α-cristobalite SiO2(101) with OSi(CH3)3 and OH surface densities of 2.4 and 2.4 nm⁻², respectively, band of the symmetric C-H stretch of CH3 bonded to Si (5 modes per cell) at the reacting site after the step O-H* + SiMe3(NMe2) → O-SiMe3* + HNMe2, simulation cell of 1.6 nm²
functional: PBEsol
remark: not checked against measurements; one of several forms of this termination; the product may have lower forms; rough, from few k-points
in-plane IR intensity per cell (x + y): 9.5 km/mol